DFT results

Task: estimate the r²SCAN+rVV10 result for Y2InSe (R-3m).
Answer: absorption of a small sphere in water (400 to 700 nm) 26 μm²/μm³ and absorption of a small sphere in water (700 to 1350 nm) 5.6 μm²/μm³

Task: estimate the r2SCAN result for AgIn3 (Pm-3m).
Answer: absorption of a small sphere in water (400 to 700 nm) 8.3 μm²/μm³ and absorption of a small sphere in water (700 to 1350 nm) 2.3 μm²/μm³

Task: estimate the r2SCAN result for SnAlMg2 (I4/mmm).
Answer: absorption of a small sphere in water (400 to 700 nm) 6.6 μm²/μm³ and absorption of a small sphere in water (700 to 1350 nm) 3.2 μm²/μm³

Q: What does r2SCAN give for antiperovskite PtFe3N?
A: The absorption of a small sphere in water (400 to 700 nm) is 13 μm²/μm³ and the absorption of a small sphere in water (700 to 1350 nm) is 5.5 μm²/μm³.

Q: What does r2SCAN give for IrPtP (P21/c)?
A: The absorption of a small sphere in water (400 to 700 nm) is 10 μm²/μm³ and the absorption of a small sphere in water (700 to 1350 nm) is 3.0 μm²/μm³.

Q: What does r2SCAN give for AlNbNi2 (P6_3/mmc)?
A: The absorption of a small sphere in water (400 to 700 nm) is 8.7 μm²/μm³ and the absorption of a small sphere in water (700 to 1350 nm) is 3.0 μm²/μm³.

Q: What does r2SCAN give for IrYC (P4_2/mmc)?
A: The absorption of a small sphere in water (400 to 700 nm) is 21 μm²/μm³ and the absorption of a small sphere in water (700 to 1350 nm) is 7.8 μm²/μm³.

Task: estimate the r2SCAN result for GaRuFe2 (F-43m).
Answer: absorption of a small sphere in water (400 to 700 nm) 11 μm²/μm³ and absorption of a small sphere in water (700 to 1350 nm) 4.8 μm²/μm³

Q: What does r2SCAN give for Pd3Co (I4/mmm)?
A: The absorption of a small sphere in water (400 to 700 nm) is 14 μm²/μm³ and the absorption of a small sphere in water (700 to 1350 nm) is 3.4 μm²/μm³.

Q: What does r2SCAN give for Sc2GeSb (Cmcm)?
A: The absorption of a small sphere in water (400 to 700 nm) is 13 μm²/μm³ and the absorption of a small sphere in water (700 to 1350 nm) is 6.0 μm²/μm³.

Task: estimate the r2SCAN result for La6In5Bi (Immm).
Answer: absorption of a small sphere in water (400 to 700 nm) 19 μm²/μm³ and absorption of a small sphere in water (700 to 1350 nm) 5.5 μm²/μm³

Q: What does r2SCAN give for Be17Nb2 (R-3m)?
A: The absorption of a small sphere in water (400 to 700 nm) is 15 μm²/μm³ and the absorption of a small sphere in water (700 to 1350 nm) is 5.9 μm²/μm³.

Task: estimate the r2SCAN result for SnAl5Sr2Ba3 (P-6m2).
Answer: absorption of a small sphere in water (400 to 700 nm) 17 μm²/μm³ and absorption of a small sphere in water (700 to 1350 nm) 5.5 μm²/μm³

Q: What does r2SCAN give for Cr2LaSi2C (P4/mmm)?
A: The absorption of a small sphere in water (400 to 700 nm) is 13 μm²/μm³ and the absorption of a small sphere in water (700 to 1350 nm) is 5.3 μm²/μm³.

Task: estimate the r2SCAN result for Ru5Al4Ge (P4/mmm).
Answer: absorption of a small sphere in water (400 to 700 nm) 21 μm²/μm³ and absorption of a small sphere in water (700 to 1350 nm) 8.0 μm²/μm³

Task: estimate the r²SCAN+rVV10 result for Ga2InTe4 (P-42m).
Answer: absorption of a small sphere in water (400 to 700 nm) 6.7 μm²/μm³ and absorption of a small sphere in water (700 to 1350 nm) 9.6 μm²/μm³

Q: What does r2SCAN give for AlNiAs (F-43m)?
A: The absorption of a small sphere in water (400 to 700 nm) is 8.2 μm²/μm³ and the absorption of a small sphere in water (700 to 1350 nm) is 3.9 μm²/μm³.

Task: estimate the r2SCAN result for LaPd3Ga2 (P6/mmm).
Answer: absorption of a small sphere in water (400 to 700 nm) 22 μm²/μm³ and absorption of a small sphere in water (700 to 1350 nm) 5.3 μm²/μm³

Task: estimate the r2SCAN result for Zn2AgMg3 (P4/mmm).
Answer: absorption of a small sphere in water (400 to 700 nm) 6.9 μm²/μm³ and absorption of a small sphere in water (700 to 1350 nm) 1.5 μm²/μm³

Task: estimate the r2SCAN result for Au10Cu2Ca (Fmmm).
Answer: absorption of a small sphere in water (400 to 700 nm) 26 μm²/μm³ and absorption of a small sphere in water (700 to 1350 nm) 3.0 μm²/μm³

Task: estimate the r2SCAN result for Hf2AuP (R-3m).
Answer: absorption of a small sphere in water (400 to 700 nm) 16 μm²/μm³ and absorption of a small sphere in water (700 to 1350 nm) 4.1 μm²/μm³

Task: estimate the r2SCAN result for Rh2Mg3Ba (Cmcm).
Answer: absorption of a small sphere in water (400 to 700 nm) 26 μm²/μm³ and absorption of a small sphere in water (700 to 1350 nm) 6.0 μm²/μm³

Q: What does r2SCAN give for SrCa2LaCu (P4/mmm)?
A: The absorption of a small sphere in water (400 to 700 nm) is 47 μm²/μm³ and the absorption of a small sphere in water (700 to 1350 nm) is 6.4 μm²/μm³.

Q: What does r2SCAN give for Rh4CaP2 (P4_2/mnm)?
A: The absorption of a small sphere in water (400 to 700 nm) is 16 μm²/μm³ and the absorption of a small sphere in water (700 to 1350 nm) is 4.2 μm²/μm³.

Task: estimate the r2SCAN result for Zn7Ir3 (C2/m).
Answer: absorption of a small sphere in water (400 to 700 nm) 19 μm²/μm³ and absorption of a small sphere in water (700 to 1350 nm) 5.5 μm²/μm³

Task: estimate the r2SCAN result for BiAu4Sb3 (Pm-3m).
Answer: absorption of a small sphere in water (400 to 700 nm) 7.2 μm²/μm³ and absorption of a small sphere in water (700 to 1350 nm) 1.8 μm²/μm³

Q: What does r2SCAN give for Pt2Zr2La (I4/mmm)?
A: The absorption of a small sphere in water (400 to 700 nm) is 19 μm²/μm³ and the absorption of a small sphere in water (700 to 1350 nm) is 6.2 μm²/μm³.

Task: estimate the r2SCAN result for Zn9AgNi2 (P4/mmm).
Answer: absorption of a small sphere in water (400 to 700 nm) 14 μm²/μm³ and absorption of a small sphere in water (700 to 1350 nm) 4.4 μm²/μm³

Q: What does r2SCAN give for Ca2YAu3 (Cmmm)?
A: The absorption of a small sphere in water (400 to 700 nm) is 37 μm²/μm³ and the absorption of a small sphere in water (700 to 1350 nm) is 4.6 μm²/μm³.

Task: estimate the r2SCAN result for Ti4CuN3 (P6_3/mmc).
Answer: absorption of a small sphere in water (400 to 700 nm) 23 μm²/μm³ and absorption of a small sphere in water (700 to 1350 nm) 5.0 μm²/μm³

Task: estimate the r2SCAN result for Ni12CuB5 (Immm).
Answer: absorption of a small sphere in water (400 to 700 nm) 17 μm²/μm³ and absorption of a small sphere in water (700 to 1350 nm) 3.9 μm²/μm³

Task: estimate the r2SCAN result for Rh4La3Ge2 (C2/m).
Answer: absorption of a small sphere in water (400 to 700 nm) 14 μm²/μm³ and absorption of a small sphere in water (700 to 1350 nm) 4.4 μm²/μm³